Simulation summary

rhombohedral Br6 Li2 P1 Tl1 in R-3; DFT-PBEsol; hole effective mass (harmonic mean over directions) 0.465 m_0; GH 9.22 GPa; Young's modulus E in the Hill approximation 23.28 GPa; elastic stiffness coefficient c11 36.33 GPa; elastic stiffness coefficient c12 10.83 GPa
Cd4MgTe5 in R3m; TASK; hole effective mass (harmonic mean over directions) 0.342 m_0
trigonal Cu1 La1 Mg1 P2 in P3m1; DFT-r2SCAN; hole effective mass (harmonic mean over directions) 0.418 m_0; GH 46.71 GPa; Young's modulus E in the Hill approximation 117.7 GPa; elastic stiffness coefficient c11 152.5 GPa; elastic stiffness coefficient c12 45.09 GPa
orthorhombic Al1 As3 Ga1 In1 in Pmm2; DFT-r2SCAN; hole effective mass (harmonic mean over directions) 0.164 m_0
monoclinic ordered PdSnSe₀.₅S₂.₅ in Cm; rVV10; hole effective mass (harmonic mean over directions) 1.501 m_0; GH 11.77 GPa; Young's modulus E in the Hill approximation 31.26 GPa; maximum zone-centre vibrational frequency of the computational cell 350.1 cm^-1; E_mix (ref. PdSnSe₃ and PdSnS₃, both C2/m) -0.457 meV/atom; Poisson's ratio νH in the Hill approximation 0.329
GaAlSe3 in Cc; DFT-r2SCAN; hole effective mass (harmonic mean over directions) 1.070 m_0; GH 22.86 GPa; Young's modulus E in the Hill approximation 55.84 GPa; maximum zone-centre vibrational frequency of the computational cell 412.4 cm^-1; Poisson's ratio νH in the Hill approximation 0.221; polycrystalline P-wave velocity 3.825 km s⁻¹
monoclinic As2 Ga1 In2 Sb1 in Cm; AK13 (remark: doubtful: the gap is so narrow that the bands may be inverted); hole effective mass (harmonic mean over directions) 0.072 m_0
MgGaAlSe3Te in P1; DFT-r2SCAN (remark: doubtful); hole effective mass (harmonic mean over directions) 1.009 m_0
tetragonal Mo1 O4 Zn1 in I4₁/a; AM05; hole effective mass (harmonic mean over directions) 3.247 m_0
monoclinic Bi1 O6 Sb1 Sr2 in C2/m; DFT-PBEsol (remark: doubtful); hole effective mass (harmonic mean over directions) 1.123 m_0
Ga3AlBP5 in R3m; r2SCAN+SOC; hole effective mass (harmonic mean over directions) 0.269 m_0
Cs2Pb2Br3Cl3 in Cm; DFT (LDA) (remark: doubtful: it relaxed to a cell whose proportions differ from the given one's by over 8%); hole effective mass (harmonic mean over directions) 0.527 m_0; GH 9.39 GPa; Young's modulus E in the Hill approximation 25.02 GPa; maximum zone-centre vibrational frequency of the computational cell 197.3 cm^-1; E_mix (ref. CsPbBr₃ and CsPbCl₃, both Cmcm) 3.400 meV/atom; Poisson's ratio νH in the Hill approximation 0.332